First-principles data

crystal, case, method, remark, energy of the solute at its most stable segregation site minus that on a substitutional site in bulk Al3Sc [eV]
Si substituting for Al at the Σ5 (310)[001] symmetric tilt grain boundary in L12 Al3Sc, one solute atom per 1.06 nm², PBEsol, not checked against measurements, -0.49